Calculated properties

r2SCAN+U gives tavorite-type Fe(SO4)(OH) (space group C2/c) a 2p orbital population per O atom (occupied states) of 5.0 and a barycentre of the filled part of the O 2p band referenced to the valence band edge Ev of -3.05 eV.
DFT-r2SCAN predicts that Ba2Ag2In (space group Immm, orthorhombic) has a shear modulus of 13.7 GPa, a Young's modulus of 36.1 GPa, a Poisson's coefficient ν of 0.32, a density of 6.36 g/cm3, a K of 32.5 GPa and an elastic anisotropy (universal index) of 0.50.
r2SCAN+U+rVV10 predicts that Cu2PuCl8 (space group P-1) has a hull distance of 66 meV/atom, a density of 4.00 g/cm3 and an energy of formation including the spin-orbit interaction of -1.293 eV/atom.
DFT-r2SCAN gives Pd2AgAu (space group P4/mmm, tetragonal) a ρλ along the worst axis of 11.2 ×10⁻¹⁶ Ω m².
DFT-r2SCAN gives Mg4Au2Ga5 (space group P2/m, monoclinic) a NN Au–Ga separation of 2.62 Å, a minimum Ga–Ga interatomic distance of 2.66 Å and a NN Mg–Au separation of 2.76 Å.
DFT-r2SCAN gives CoPtAl2 (space group P4/mmm, tetragonal) an average atomic basin volume of cobalt from Bader analysis of 18.0 Å³, an average atomic basin volume of platinum from Bader analysis of 23.3 Å³ and an average atomic basin volume of aluminum from Bader analysis of 5.3 Å³.
DFT-r2SCAN gives Mg2Co3Cu (space group R-3m, rhombohedral) a bare conduction-electron plasma energy Ep of 6.05 eV, a smallest principal Drude plasma energy ħω_p of 5.63 eV, a ħω of the lowest plasmon of 12.33 eV, a localised surface plasmon Q factor (−ε1/ε2) for 633 nm light of 0.54, a solar absorptance of an opaque sample of 32 % and a daylight transmittance of a 10 nm film of 29 %.
r2SCAN + spin-orbit coupling gives Sr2BiI (space group R-3m) a hole-band spin splitting of 0.00 meV, a k-linear spin-splitting coefficient of the valence band of 0.00 eV Å, a spin splitting ΔCB of 0.00 meV and a spin-splitting strength α in the conduction band of 0.00 eV Å.